crystal; system; theory; remark; initial-state Ga 1s core-level binding energy shift relative to the Ga average in the defect-free film [eV]; Ga 1s binding energy shift in the initial-state approximation, relative to the same atom without the defect [eV]
amorphous oxide of Ga and Zn in the atomic ratio 5:1; "Ga atom (bonded to 4 O; 2.62 Å from the defect) (the higher in shift of 2 such) at interstitial H (charge -1; as H on metal; nearest metals Zn at 1.7 Å, Ga at 1.7 Å, Ga at 2.6 Å, Ga at 2.6 Å and Ga at 3.3 Å)"; r2SCAN; "not checked against measurements; a learned potential made the glass; usually not the lowest form at this charge; without the cell's charged background, about 0.2 eV higher per unit of positive charge; with the core hole its sign may differ"; 0.03; -0.08
amorphous multicomponent oxide with In, Ga and Zn cations in a mole ratio of 1:4:1; "Ga atom (with a share of the trapped electrons; neighbours O at 1.86, 1.87 and 2.03 Å; nearest metal Ga at 2.60 Å; 2.44 Å from the defect) at interstitial H (charge -1; as a hydroxyl; nearest metals Ga at 2.4 Å, Ga at 2.4 Å, Ga at 2.5 Å, In at 2.6 Å and Ga at 2.8 Å)"; r2SCAN; "not checked against measurements; a learned potential made the glass; metals trap two of the electrons, and in HSE06 such forms are almost never as stable as charge +1; includes a lasting rearrangement of the glass; without the cell's charged background, about 0.2 eV higher per unit of positive charge; with the core hole its sign may differ"; -0.03; 0.21
amorphous oxide of In and Ga in the atomic ratio 1:1; "Ga atom (neighbours O at 1.84, 1.88 and 1.92 Å; H at 1.55 Å; nearest metal In at 3.02 Å; 1.55 Å from the defect) at interstitial H (charge -1; as H on metal; nearest metals Ga at 1.5 Å, In at 2.3 Å, Ga at 3.2 Å, In at 3.3 Å and Ga at 3.3 Å)"; r2SCAN; "not checked against measurements; a learned potential made the glass; usually not the lowest form at this charge; without the cell's charged background, about 0.2 eV higher per unit of positive charge; with the core hole its sign may differ"; 0.11; -0.02
amorphous oxide of In and Ga in the atomic ratio 1:5; "Ga atom (bonded to 4 O; 3.94 Å from the defect) at interstitial H (charge +1; as a hydroxyl; nearest metals Ga at 2.5 Å, Ga at 2.6 Å, In at 2.8 Å, Ga at 2.8 Å and Ga at 2.8 Å)"; r2SCAN; "not checked against measurements; a learned potential made the glass; includes a lasting rearrangement of the glass; without the cell's charged background, about 0.2 eV higher per unit of positive charge; with the core hole its sign may differ"; 0.08; -0.01